Calculated properties

bixbyite scandium oxide, Cl interstitial migration, path: the lowest for long-range travel, charge +1 | GGA-PBEsol (remark: a rival form or path lies close; not checked against measurements) | lowest principal value of the saddle's elastic dipole less the ground state's orientation average (positive if it expands the crystal): -12.5 eV | middle principal value of the saddle's elastic dipole less the ground state's orientation average (positive if it expands the crystal): -9.7 eV | highest principal value of the saddle's elastic dipole less the ground state's orientation average (positive if it expands the crystal): 7.6 eV
hafnon (hafnium silicate), Br interstitial migration, path: the lowest for long-range travel along one line, charge +1 | HSE (remark: a rival form or path lies close; not checked against measurements) | lowest principal value of the saddle's elastic dipole less the ground state's orientation average (positive if it expands the crystal): -7.1 eV | middle principal value of the saddle's elastic dipole less the ground state's orientation average (positive if it expands the crystal): 0.0 eV | highest principal value of the saddle's elastic dipole less the ground state's orientation average (positive if it expands the crystal): 20.5 eV